DFT results

RPBE//rev-vdW-DF2 gives SiH2I2* → SiH2I* + I* over Si-terminated NiSi2(111) in the presence of 1.7 PF3 per nm² (1.15 nm² of surface per periodic cell) (remark: only an estimate, as no saddle converged; it binds differently on the clean surface) a change in transition-state energy from the clean surface, with both energies relative to the gas of -0.07 eV.
r²SCAN+rVV10//rev-vdW-DF2 predicts that HCOOH* dissociation into HCO* and OH* on Cl-precovered Rh(211) (5.6 Cl/nm²) (1.07 nm² of surface per periodic cell) (remark: the same calculation in rev-vdW-DF2 missed its lab check on clean surfaces' barriers; the barrier may be too high, as the path starts above the reactants' lowest state; the layer rearranges into a higher form than its reference, and a lower one may exist; the slab's lower magnetic state isn't used) has an ETS − EIS, with the adsorbed reactant as initial state of 0.91 eV, a reverse activation energy relative to the separately adsorbed products of 0.67 eV, a transition-state energy referenced to the vapor-phase reactant of 0.16 eV and a change in transition-state energy from the clean surface, with both energies relative to the gas of 0.74 eV.
r²SCAN molecular dynamics gives one impact of a neutral 50 eV Ar atom on initially clean buckled-dimer Si(100)-p(2×2) with 13.5 F atoms added per nm² (incident at 55° from the normal, on a line that passes 1.98 Å from F 1.0 Å above the top and 0.81 Å from F 0.9 Å above the top, slab at 0 K) (remark: not checked against measurements; the slab is thin for this impact; one trajectory, not a mean) a number of slab bonds broken and not re-formed between the remaining atoms after relaxation of 5 and a newly formed bond count in the slab among the atoms that remain, after relaxation of 4.
PBE0-D3(BJ)//ωB97X-D3(BJ) gives the gas-phase ligand exchange Co(Me-amd)2 + BH3 → CoH(Me-amd) + BH2N(C(CH3)(NCH3))(CH3) (Me-amd: N,N'-dimethylacetamidinate) (remark: not checked against measurements) a ΔH_rxn at 298 K of -19.6 kJ/mol.